First-principles data

The (010) surface of AgBi2O3F (P21/m) (5.3 Å film) was studied in DFT-r2SCAN, where its surface energy σ equals 0.48 J/m2.
Within DFT-r2SCAN, orthorhombic NiNbTa (010) (Fddd) (4.2 Å thick) is found to have a surface energy σ of 2.67 J/m2.